Simulation summary

| Crystal | Symmetry | System | Method | Remark | Result |
|---|---|---|---|---|---|
| Ni₆Cu₃Sn₂Sb | P-3m1 | (10-10) facet, 10.8 Å thin film | r2SCAN | - | mean density of states in a window of roughly ±0.2 eV centred on EF 0.621 states/eV per atom |
| CaScTiPt₂ | I-4m2 | (100) facet, 8.7 Å thin film | rev-vdW-DF2 | - | mean density of states in a window of roughly ±0.2 eV centred on EF 1.183 states/eV per atom |
| Ti₂Cu₃Si | P6₃/mmc | (10-10) facet, 12.6 Å thin film | r2SCAN | - | mean density of states in a window of roughly ±0.2 eV centred on EF 0.509 states/eV per atom; spin polarisation near the Fermi level 18.61 %; largest on-site spin moment 1.160 μB |
| Nb₂FePd | P4/mmm | (110) facet, 7.9 Å thin film | PBEsol | - | mean density of states in a window of roughly ±0.2 eV centred on EF 0.865 states/eV per atom |
| Sc₄Pd₅Ag | P4/mmm | (110) facet, 9.3 Å thin film | r2SCAN | doubtful | mean density of states in a window of roughly ±0.2 eV centred on EF 0.491 states/eV per atom |
| CaMg₆Y₂ | P6/mmm | (10-10) facet, 15.6 Å thin film | r2SCAN | - | mean density of states in a window of roughly ±0.2 eV centred on EF 1.047 states/eV per atom |
| FeCoPtNi | R3m | (11-20) facet, 3.9 Å thin film | HSE06 | doubtful: the run may have ended in a false, metastable or unconverged electronic or spin state | mean density of states in a window of roughly ±0.2 eV centred on EF 0.250 states/eV per atom; spin polarisation near the Fermi level 2.73 %; largest on-site spin moment 3.347 μB |
| SiSn | I2₁3 | - | r2SCAN+SOC | - | mean density of states in a window of roughly ±0.2 eV centred on EF 0.340 states/eV per atom |
| NbCoP | Pnma | (100) facet, 9.1 Å thin film | r2SCAN+rVV10 | - | mean density of states in a window of roughly ±0.2 eV centred on EF 0.842 states/eV per atom |
| Zr₂CoSi | Pmc2₁ | (010) facet, 5.3 Å thin film | r2SCAN | - | mean density of states in a window of roughly ±0.2 eV centred on EF 0.853 states/eV per atom |
| Sr3PdSn3Bi2 | - | (10-10) film, about 14 Å thick (on the ordered crystal's own axes) | LDA+U | - | mean density of states in a window of roughly ±0.2 eV centred on EF 0.354 states/eV per atom |
| HfAuAg | P4/nmm | (100) facet, 8.6 Å thin film | PBEsol | - | mean density of states in a window of roughly ±0.2 eV centred on EF 0.644 states/eV per atom |
| PtPdZn4 | - | (100) film, about 8 Å thick (on the ordered crystal's own axes), with Ag for the outermost Zn | PBEsol | - | mean density of states in a window of roughly ±0.2 eV centred on EF 0.302 states/eV per atom |
| Zr₂RhAu₆ | C2/m | (010) facet, 5.8 Å thin film | HSE06 | - | mean density of states in a window of roughly ±0.2 eV centred on EF 0.395 states/eV per atom |
| LaZr₂Ir₂ | I4/mmm | (100) facet, 6.8 Å thin film | PBEsol | - | mean density of states in a window of roughly ±0.2 eV centred on EF 1.167 states/eV per atom |
| Ru₂PtNiAl₄ | P4/mmm | (110) facet, 4.3 Å thin film | r2SCAN+rVV10 | doubtful | mean density of states in a window of roughly ±0.2 eV centred on EF 0.725 states/eV per atom |